Calculated properties

With ωB97M-V/SMD//B3LYP-D4 with no outer waters, we obtain for the aqueous equilibrium [PbCl2(H2O)] + Cl⁻ ⇌ [PbCl3]⁻ + H2O (remark: this method missed its lab check; the method's mean absolute error on like measurements is 8.1 log units) a decadic logarithm of the complexation constant at 25 °C of 6.6 and a Δ$_{r}$G⦵(25 °C) of -37.7 kJ mol⁻¹.

With PBE0-D3(BJ)/SMD//B3LYP-D4 with 12 explicit outer waters, we obtain for the replacement of H$_{2}$O by Cl⁻ in aqueous [InCl$_{5}$(H$_{2}$O)]²⁻ to form [InCl$_{6}$]³⁻ (remark: the same calculation in ωB97M-V/SMD missed its lab check; the method's mean absolute error on like measurements is 2.2 log units) a decadic logarithm of the complexation constant at 25 °C of -4.8.

Calculations on the aqueous equilibrium [Cr(H2O)6]³⁺ + C2H4O7P2⁴⁻ ⇌ [Cr(C2H4O7P2)(H2O)4]⁻ + 2 H2O (ligand, in any protonation state: 1-hydroxyethane-1,1-diphosphonate) with ωB97M-V/SMD//B3LYP-D4 with no outer waters (remark: this method missed its lab check; the method's mean absolute error on like measurements is 8.1 log units) yield a decadic logarithm of the complexation constant at 25 °C of 51.0 and a Δ$_{r}$G⦵(25 °C) of -290.9 kJ mol⁻¹.

With ωB97M-V/SMD//B3LYP-D4 with no outer waters, we obtain for the aqueous ligand substitution [Bi(H$_{2}$O)$_{8}$]³⁺ + C$_{2}$H$_{7}$NO → [Bi(C$_{2}$H$_{8}$NO)(OH)(H$_{2}$O)$_{5}$]³⁺ + 2 H$_{2}$O (ligand, in any protonation state: ethanolamine) (remark: this method missed its lab check; the method's mean absolute error on like measurements is 8.1 log units) a decadic logarithm of the complexation constant at 25 °C of 6.6 and a Δ$_{r}$G⦵(25 °C) of -37.8 kJ mol⁻¹.

Calculations on the aqueous equilibrium [Cu(H2O)4]⁺ + C3H4N2 ⇌ [Cu(C3H4N2)(H2O)3]⁺ + H2O (ligand, in any protonation state: pyrazole) with ωB97M-V/SMD//B3LYP-D4 with 12 explicit outer waters plus a DLPNO-CCSD(T) correction found without them (remark: the same calculation in ωB97M-V/SMD missed its lab check; the method's mean absolute error on like measurements is 2.3 log units) yield a decadic logarithm of the complexation constant at 25 °C of 8.5.

With ωB97M-V/SMD//B3LYP-D4 with 12 explicit outer waters, we obtain for the aqueous equilibrium [Ni(H2O)6]²⁺ + C6H4NO2⁻ ⇌ [Ni(C6H4NO2)(H2O)4]⁺ + 2 H2O (ligand, in any protonation state: picolinate) (remark: this method missed its lab check; the method's mean absolute error on like measurements is 1.8 log units) a decadic logarithm of the complexation constant at 25 °C of 9.4 and a Δ$_{r}$G⦵(25 °C) of -53.7 kJ mol⁻¹.

Calculations on the reaction [GeCl$_{5}$(H$_{2}$O)]⁻ + Cl⁻ ⇌ [GeCl$_{6}$]²⁻ + H$_{2}$O in aqueous solution with ωB97M-V/SMD//B3LYP-D4 with 12 explicit outer waters (remark: this method missed its lab check; the method's mean absolute error on like measurements is 1.8 log units) yield a decadic logarithm of the complexation constant at 25 °C of -6.0 and a Δ$_{r}$G⦵(25 °C) of 34.4 kJ mol⁻¹.

Calculations on the reaction [CrCl$_{4}$(H$_{2}$O)$_{2}$]⁻ + Cl⁻ ⇌ [CrCl$_{5}$(H$_{2}$O)]²⁻ + H$_{2}$O in aqueous solution with PBE0-D3(BJ)/SMD//B3LYP-D4 with no outer waters (remark: the same calculation in ωB97M-V/SMD missed its lab check; the method's mean absolute error on like measurements is 8.8 log units) yield a decadic logarithm of the complexation constant at 25 °C of 0.7.

With ωB97M-V/SMD//B3LYP-D4 with 12 explicit outer waters, we obtain for the aqueous-phase ligand substitution [Mn(H$_{2}$O)$_{6}$]²⁺ + C$_{2}$H$_{3}$O$_{2}$⁻ → [Mn(C$_{2}$H$_{3}$O$_{2}$)(H$_{2}$O)$_{4}$]⁺ + 2 H$_{2}$O (ligand, in any protonation state: acetate) (remark: this method missed its lab check; the method's mean absolute error on like measurements is 1.8 log units; a structure keeps a stray imaginary mode) a decadic logarithm of the complexation constant at 25 °C of 0.7 and a Δ$_{r}$G⦵(25 °C) of -3.7 kJ mol⁻¹.

With LC-ωPBE-D3(BJ)/SMD//B3LYP-D4 with no outer waters, we obtain for the complexation reaction [Al(H$_{2}$O)$_{6}$]³⁺ + C$_{4}$H$_{4}$O$_{6}$²⁻ = [Al(C$_{4}$H$_{4}$O$_{6}$)(H$_{2}$O)$_{4}$]⁺ + 2 H$_{2}$O in water (ligand, in any protonation state: L-tartrate) (remark: the same calculation in ωB97M-V/SMD missed its lab check; the method's mean absolute error on like measurements is 8.8 log units) a decadic logarithm of the complexation constant at 25 °C of 20.3.

Calculations on [Ni(NH$_{2}$OH)$_{2}$(H$_{2}$O)$_{4}$]²⁺(aq) + NH$_{2}$OH(aq) ⇌ [Ni(NH$_{2}$OH)$_{3}$(H$_{2}$O)$_{3}$]²⁺(aq) + H$_{2}$O (ligand, in any protonation state: hydroxylamine) with PBE0-D3(BJ)/SMD//B3LYP-D4 with 12 explicit outer waters (remark: the same calculation in ωB97M-V/SMD missed its lab check; the method's mean absolute error on like measurements is 2.2 log units) yield a decadic logarithm of the complexation constant at 25 °C of 2.8.

With PBE0-D3(BJ)/SMD//B3LYP-D4 with no outer waters, we obtain for the aqueous complexation reaction [In(H$_{2}$O)$_{6}$]3+ + C$_{5}$H$_{5}$N = [In(C$_{5}$H$_{5}$N)(H$_{2}$O)$_{5}$]3+ + H$_{2}$O (ligand, in any protonation state: pyridine) (remark: the same calculation in ωB97M-V/SMD missed its lab check; the method's mean absolute error on like measurements is 8.8 log units) a decadic logarithm of the complexation constant at 25 °C of 5.0.

Calculations on [Ni(H$_{2}$O)$_{6}$]²⁺(aq) + C$_{2}$H$_{3}$N$_{3}$(aq) ⇌ [Ni(C$_{2}$H$_{3}$N$_{3}$)(H$_{2}$O)$_{5}$]²⁺(aq) + H$_{2}$O (ligand, in any protonation state: 1,2,3-triazole) with r²SCAN-D4/SMD//B3LYP-D4 with 12 explicit outer waters (remark: the same calculation in ωB97M-V/SMD missed its lab check; the method's mean absolute error on like measurements is 1.9 log units) yield a decadic logarithm of the complexation constant at 25 °C of 2.1.

Calculations on the aqueous-phase ligand substitution [Cu(H$_{2}$O)$_{6}$]²⁺ + C$_{3}$H$_{6}$NO$_{3}$⁻ → [Cu(C$_{3}$H$_{6}$NO$_{3}$)(H$_{2}$O)$_{4}$]⁺ + 2 H$_{2}$O (ligand, in any protonation state: L-serinate) with ωB97M-V/SMD//B3LYP-D4 with no outer waters (remark: this method missed its lab check; the method's mean absolute error on like measurements is 8.1 log units) yield a decadic logarithm of the complexation constant at 25 °C of 18.0 and a Δ$_{r}$G⦵(25 °C) of -103.0 kJ mol⁻¹.

With PBE0-D3(BJ)/SMD//B3LYP-D4 with 12 explicit outer waters, we obtain for the complexation reaction [Al(H$_{2}$O)$_{6}$]³⁺ + C$_{2}$O$_{4}$²⁻ = [Al(C$_{2}$O$_{4}$)(H$_{2}$O)$_{4}$]⁺ + 2 H$_{2}$O in water (ligand, in any protonation state: oxalate) (remark: the same calculation in ωB97M-V/SMD missed its lab check; the method's mean absolute error on like measurements is 2.2 log units) a decadic logarithm of the complexation constant at 25 °C of 13.2.

With ωB97M-V/C-PCM//B3LYP-D4 with no outer waters, we obtain for the aqueous equilibrium [Ru(H2O)6]³⁺ + CN⁻ ⇌ [Ru(CN)(H2O)5]²⁺ + H2O (ligand, in any protonation state: cyanide) (remark: the same calculation in ωB97M-V/SMD missed its lab check) a decadic logarithm of the complexation constant at 25 °C of 29.9.

Calculations on the reaction [NiCl$_{3}$(H$_{2}$O)$_{3}$]⁻ + Cl⁻ ⇌ [NiCl$_{4}$(H$_{2}$O)$_{2}$]²⁻ + H$_{2}$O in aqueous solution with ωB97M-V/C-PCM//B3LYP-D4 with no outer waters (remark: the same calculation in ωB97M-V/SMD missed its lab check; a species may have a lower form) yield a decadic logarithm of the complexation constant at 25 °C of -1.6.

Calculations on the reaction of [Bi(H$_{2}$O)$_{8}$]³⁺ with C$_{6}$H$_{4}$N$_{3}$⁻ in water to give [Bi(C$_{6}$H$_{5}$N$_{3}$)(OH)(H$_{2}$O)$_{6}$]²⁺ and H$_{2}$O (ligand, in any protonation state: benzotriazole) with PBE0-D3(BJ)/SMD//B3LYP-D4 with no outer waters (remark: the same calculation in ωB97M-V/SMD missed its lab check; the method's mean absolute error on like measurements is 8.8 log units) yield a decadic logarithm of the complexation constant at 25 °C of 10.1.

With PBE0-D3(BJ)/SMD//B3LYP-D4 with 12 explicit outer waters, we obtain for the aqueous-phase ligand substitution [Ca(H$_{2}$O)$_{8}$]²⁺ + HO$_{2}$⁻ → [Ca(HO$_{2}$)(H$_{2}$O)$_{6}$]⁺ + 2 H$_{2}$O (ligand, in any protonation state: peroxide) (remark: the same calculation in ωB97M-V/SMD missed its lab check; the method's mean absolute error on like measurements is 2.2 log units) a decadic logarithm of the complexation constant at 25 °C of 3.8.

With PBE0-D3(BJ)/SMD//B3LYP-D4 with no outer waters, we obtain for the aqueous equilibrium [Ni(C2H7NO)(H2O)4]²⁺ + C2H7NO ⇌ [Ni(C2H7NO)2(H2O)2]²⁺ + 2 H2O (ligand, in any protonation state: ethanolamine) (remark: the same calculation in ωB97M-V/SMD missed its lab check; the method's mean absolute error on like measurements is 8.8 log units) a decadic logarithm of the complexation constant at 25 °C of 6.7.

With ωB97M-V/SMD//B3LYP-D4 with no outer waters, we obtain for the binding of the C$_{2}$H$_{3}$O$_{2}$⁻ anion to [Cd(H$_{2}$O)$_{7}$]²⁺ yielding [Cd(C$_{2}$H$_{3}$O$_{2}$)(H$_{2}$O)$_{6}$]⁺ + H$_{2}$O in water (ligand, in any protonation state: acetate) (remark: this method missed its lab check; the method's mean absolute error on like measurements is 8.1 log units) a decadic logarithm of the complexation constant at 25 °C of 4.7 and a Δ$_{r}$G⦵(25 °C) of -27.0 kJ mol⁻¹.

Calculations on the aqueous equilibrium [Sr(H2O)9]²⁺ + H3SiO4⁻ ⇌ [Sr(H3SiO4)(H2O)6]⁺ + 3 H2O (ligand, in any protonation state: silicate) with LC-ωPBE-D3(BJ)/SMD//B3LYP-D4 with no outer waters (remark: the same calculation in ωB97M-V/SMD missed its lab check; the method's mean absolute error on like measurements is 8.8 log units) yield a decadic logarithm of the complexation constant at 25 °C of 6.8.

With PBE0-D3(BJ)/SMD//B3LYP-D4 with 12 explicit outer waters, we obtain for [Fe(H$_{2}$O)$_{6}$]²⁺(aq) + NH$_{2}$OH(aq) ⇌ [Fe(NH$_{2}$OH)(H$_{2}$O)$_{5}$]²⁺(aq) + H$_{2}$O (ligand, in any protonation state: hydroxylamine) (remark: the same calculation in ωB97M-V/SMD missed its lab check; the method's mean absolute error on like measurements is 2.2 log units) a decadic logarithm of the complexation constant at 25 °C of 5.6.

With LC-ωPBE-D3(BJ)/SMD//B3LYP-D4 with no outer waters, we obtain for Cl⁻ coordination to aqueous [YCl(H$_{2}$O)$_{7}$]²⁺ forming [YCl$_{2}$(H$_{2}$O)$_{6}$]⁺ and releasing H$_{2}$O (remark: the same calculation in ωB97M-V/SMD missed its lab check; the method's mean absolute error on like measurements is 8.8 log units) a decadic logarithm of the complexation constant at 25 °C of 5.5.

Calculations on the binding of the H$_{2}$PO$_{4}$⁻ anion to [Co(H$_{2}$O)$_{6}$]²⁺ yielding [Co(H$_{2}$PO$_{4}$)(H$_{2}$O)$_{5}$]⁺ + H$_{2}$O in water (ligand, in any protonation state: phosphate) with r²SCAN-D4/SMD//B3LYP-D4 with 12 explicit outer waters (remark: the same calculation in ωB97M-V/SMD missed its lab check; the method's mean absolute error on like measurements is 1.9 log units) yield a decadic logarithm of the complexation constant at 25 °C of 2.0.

With LC-ωPBE-D3(BJ)/SMD//B3LYP-D4 with no outer waters, we obtain for the aqueous equilibrium [BiCl3(H2O)3] + Cl⁻ ⇌ [BiCl4(H2O)2]⁻ + H2O (remark: the same calculation in ωB97M-V/SMD missed its lab check; the method's mean absolute error on like measurements is 8.8 log units) a decadic logarithm of the complexation constant at 25 °C of 6.7.

With ωB97M-V/SMD//B3LYP-D4 with no outer waters, we obtain for the aqueous equilibrium [Ga(H2O)6]³⁺ + H3SiO4⁻ ⇌ [Ga(H3SiO4)(H2O)5]²⁺ + H2O (ligand, in any protonation state: silicate) (remark: this method missed its lab check; the method's mean absolute error on like measurements is 8.1 log units) a decadic logarithm of the complexation constant at 25 °C of 19.6 and a Δ$_{r}$G⦵(25 °C) of -111.9 kJ mol⁻¹.

Calculations on the solution equilibrium [In(H$_{2}$O)$_{6}$]^3+ + C$_{2}$H$_{4}$NO$_{2}$^- <=> [In(C$_{2}$H$_{4}$NO$_{2}$)(H$_{2}$O)$_{4}$]^2+ + 2 H$_{2}$O with water as the solvent (ligand, in any protonation state: glycinate) with LC-ωPBE-D3(BJ)/SMD//B3LYP-D4 with no outer waters (remark: the same calculation in ωB97M-V/SMD missed its lab check; the method's mean absolute error on like measurements is 8.8 log units) yield a decadic logarithm of the complexation constant at 25 °C of 20.9.

With ωB97M-V/SMD//B3LYP-D4 with 12 explicit outer waters, we obtain for [Pd(NH$_{2}$OH)(H$_{2}$O)$_{3}$]²⁺(aq) + NH$_{2}$OH(aq) ⇌ [Pd(NH$_{2}$OH)$_{2}$(H$_{2}$O)$_{2}$]²⁺(aq) + H$_{2}$O (ligand, in any protonation state: hydroxylamine) (remark: this method missed its lab check; the method's mean absolute error on like measurements is 1.8 log units; a structure keeps a stray imaginary mode) a decadic logarithm of the complexation constant at 25 °C of 9.7 and a Δ$_{r}$G⦵(25 °C) of -55.6 kJ mol⁻¹.

With r²SCAN-D4/SMD//B3LYP-D4 with 12 explicit outer waters, we obtain for the aqueous-phase conversion of [Y(H$_{2}$O)$_{8}$]³⁺ to [YF(H$_{2}$O)$_{7}$]²⁺ by coordination of F⁻ and loss of H$_{2}$O (remark: the same calculation in ωB97M-V/SMD missed its lab check; the method's mean absolute error on like measurements is 1.9 log units) a decadic logarithm of the complexation constant at 25 °C of 4.6.

Calculations on the aqueous equilibrium [La(H2O)9]³⁺ + C6H5O7³⁻ ⇌ [La(C6H5O7)(H2O)6] + 3 H2O (ligand, in any protonation state: citrate) with r²SCAN-D4/SMD//B3LYP-D4 with no outer waters (remark: the same calculation in ωB97M-V/SMD missed its lab check; the method's mean absolute error on like measurements is 8.8 log units) yield a decadic logarithm of the complexation constant at 25 °C of 16.7.

Calculations on [Au(H$_{2}$O)$_{2}$]⁺(aq) + C$_{2}$H$_{2}$N$_{3}$⁻(aq) ⇌ [Au(C$_{2}$H$_{3}$N$_{3}$)(OH)](aq) + H$_{2}$O (ligand, in any protonation state: 1,2,4-triazole) with r²SCAN-D4/SMD//B3LYP-D4 with 12 explicit outer waters (remark: the same calculation in ωB97M-V/SMD missed its lab check; the method's mean absolute error on like measurements is 1.9 log units) yield a decadic logarithm of the complexation constant at 25 °C of 13.0.